hexagonal TiV₂ (10-10) surface (#194), film 13.0 angstroms in thickness | r²SCAN+D3(BJ) | calculated bandgap: 0.00 eV
Pt2GeSi2 (P21/m) | HSEsol+SOC | calculated bandgap: 0.00 eV
RuRh5Al6 (Immm), (001) surface, 6.3 Å film | HSE | calculated bandgap: 0.00 eV
cubic NbRuNiAl (110) surface (#216), film 10.7 angstroms in thickness | HSE | calculated bandgap: 0.00 eV
alpha-CsReO4 (I41/amd) | HSE06@PBE | calculated bandgap: 5.94 eV
orthorhombic MgGaAlO₄ (#74) | GGA-PBEsol | calculated bandgap: 3.90 eV
monoclinic Sr₂AsPF₂ (#6) | MS1 | calculated bandgap: 0.00 eV
orthorhombic YPt₂Si (100) surface (#62), film 7.3 angstroms in thickness | r²SCAN | calculated bandgap: 0.00 eV